Calculated properties

first intermediate in the aqueous cleavage of the Sn-O bond of Sn(OH)3-OZn(OH)(H2O)2 (a cluster model of an oxide of In, Ga, Zn or Sn, such as IGZO or ITO) by oxalic acid, 3 further explicit waters, etchant at 1 mol/L, a path on which the metal first binds the new group; at this point: with the bond whole and a new group other than water on the metal / ωB97M-V/SMD//B3LYP-D4 / WBI(Sn–O_leaving) 0.50 / IAO net charge q(Sn) of the central atom 1.95 e / partial charge on the leaving oxygen from intrinsic atomic orbital analysis -0.96 e